Calculated properties

adsorbate-free Ta(110) surface, ordered monolayer of the alkyne C10H18 (R-C≡CH → RCC* + ½ H2, R = octyl), 3.72 molecules per nm², 2 per cell by rev-vdW-DF2 (remark: this kind of calculation missed its lab check; such tilts were far too large) → average tilt of the tails away from the perpendicular to the surface 49 °
O transfer to the surface (WOF4* → WF4* + O*) on the Si-terminated (112) slab of tetragonal WSi2 with a preadsorbed W layer of 18.5 atoms nm⁻², 1.24 nm² cell by RPBE//rev-vdW-DF2 (remark: an adsorbed state may be short-lived; it may split as it lands; the barrier may be too high, as the path starts above the reactants' lowest state; the surface itself rearranges; the layer is metastable; further bonds break past the saddle) → activation energy (E_a) relative to the adsorbed reactant state 1.04 eV
amorphous indium-gallium oxide (1:5 In:Ga), 11 O atoms (those within 4 Å of the defect) at interstitial H (charge -1; as H on metal; nearest metals Ga at 1.7 Å, Ga at 1.8 Å, Ga at 2.7 Å, Ga at 3.2 Å and Ga at 3.2 Å) by DFT-r2SCAN (remark: not checked against measurements; a learned potential made the glass; usually not the lowest form at this charge; without the cell's charged background, about 0.2 eV higher per unit of positive charge) → average initial-state O 1s BE shift vs. the same atoms in the defect-free cell -0.20 eV
Si-rich hydrogenated amorphous silicon nitride (a-SiN:H, 13 at.% H, Si52N56H16 supercell), reaction Si-Si + HCl → Si-Cl + H-Si of one molecule with one Si-Si bond, at one 2.6 Å bond picked for a low product, with the attacked Si bonded to 2 N and 2 Si, and the leaving Si to 1 N and 3 Si at angles of 109°, 112° and 126° to the bond by PBE0-D3(BJ) on r²SCAN+rVV10 geometries (remark: the glass is a bond-switching model) → computed E_g(Γ) before the molecule arrives 4.08 eV
atomic F adsorbed on Ru/Si-terminated CsCl-type RuSi(110) precovered with 4.1 F per nm², 0.97 nm² cell by r²SCAN+rVV10//rev-vdW-DF2 (remark: the same calculation in rev-vdW-DF2 missed its lab check on clean surfaces) → surface binding energy of the adsorbate, E_b (negative if bound) -4.35 eV, ΔΔE_ads vs. clean surface (positive = weaker binding) 0.16 eV
intermediate in the aqueous oxidation of the Si-Si bond of SiF3-SiH3 (a cluster model of silicon) by H2O2 with HCl, 3 further explicit waters, etchant at 1 mol/L, its parts already together, multistep oxidation; at this point: adduct by B3LYP-D4/C-PCM → length of the Si–Si bond to the leaving group 2.357 Å, d(Si–O) of the new bond 1.820 Å, bond angle between the newly attached and departing groups 88 °
gas-phase abstraction from SiH3N(CH3)2 by atomic fluorine to form SiH2N(CH3)2 and HF by PW6B95-D3(BJ) on a saddle from the learned potential OrbMol-v2 (remark: not checked against measurements; DFT didn't confirm this saddle) → electronic energy of the doublet transition state relative to the separated reactants -13.8 kJ/mol
ZnInGaO4 (R3m), As on O's site, ordered model, (1 Ga + 3 Zn)-coordinated O site, charge -1, no free-carrier scattering, 1e20 defects/cm³, 300 K, relaxation-time approximation by r²SCAN + T-matrix and Boltzmann transport (remark: this method missed its lab check on dopants that give free carriers; the defect's scattering is probably a little low; the change in the bonds probably reaches beyond the atoms calculated; the real, disordered material conducts heat much less well) → phonon frequency at 50% cumulative lattice thermal conductivity 1.3 THz, cutoff phonon mean free path for 50% accumulation of κ_lat 230 nm